Simulation summary

Within HSE06, IrSn$_2$ (Fm$\bar{3}$m) is found to have a bulk modulus B$_0$ of 133 GPa.